InBa2O3Br (P4/nmm) by r²SCAN → static dielectric constant 19.7
Ag2RbCl3 (Immm) by r²SCAN → static dielectric constant 8.5
Sc2CuAgSn2S6 (Cm) by PBEsol (remark: doubtful) → static dielectric constant 40.2
Rb4I3BrF4 (Amm2), uniaxial strain ∥ [001]: +1.5% by PBEsol → static dielectric constant 9.8
K4H2ClBr (P2/m), P = 8 GPa by r2SCAN+D3(BJ) → static dielectric constant 4.4
OsAsSb (Pmn21) by PBEsol (remark: doubtful) → static dielectric constant 34.5
CdRbP (P4/nmm) by PBEsol (remark: doubtful) → static dielectric constant 17.2
Sr2Li3NaSe4 (Cm) by r²SCAN → static dielectric constant 9.3
Cd2BeSeTe2 (Imm2) by PBEsol (remark: doubtful) → static dielectric constant 11.6
Bi2SrO6 (P-31m) by r²SCAN → static dielectric constant 10.8
antifluorite Mg2C by BLYP → static dielectric constant 18.0
TaAlSr2O6 (R-3), lattice fixed to that of Ca2AlTaO6 by r²SCAN → static dielectric constant 18.1 [observed: unstrained Sr(Al0.5Ta0.5)O3 (alloy, cubic perovskite, Fm-3m): static permittivity = 12 (approximate)]
MgZnSeTe (Cc) by r²SCAN → static dielectric constant 8.6
Ca5P8 (C2/m) by PBEsol (remark: doubtful) → static dielectric constant 17.4
GaAl3Si2O10 (Pnn2) by r²SCAN → static dielectric constant 7.7
Mg2SrH6 (P-31m) by PBEsol → static dielectric constant 21.9
YBiS3 (P21/m) by r²SCAN (remark: doubtful) → static dielectric constant 26.0
Cs4HCl2Br (P2/m) by PBEsol → static dielectric constant 8.4
K4H4TeSSe2 (Cm) by r²SCAN → static dielectric constant 6.3
Li2RbAsBr6 (R-3), lattice fixed to that of RbLi2SbBr6 by PBEsol → static dielectric constant 12.0
InCuSiS4 (I-4) by r2SCAN+D4 → static dielectric constant 9.0
YAgSSe (Cmm2), +2.25% uniaxial strain along [010] by r2SCAN+D3(BJ)-ATM (remark: doubtful) → static dielectric constant 17.8
Na2MgSiTe4 (I-42m) by PBEsol (remark: doubtful) → static dielectric constant 14.4
TeS (P1), (001) biaxial strain, ε = -3% by r²SCAN (remark: doubtful: it relaxed to a cell whose proportions differ from the given one's by over 8%) → static dielectric constant 14.4